Simulation summary

SCAN run on trigonal TiSn3O8 (P3m1, trigonal) (remark: doubtful: it includes the strain energy of another functional's geometry) finished: alloy formation enthalpy from the P63/mmc parent compounds TiO2 and SnO2 = -10.98 meV/atom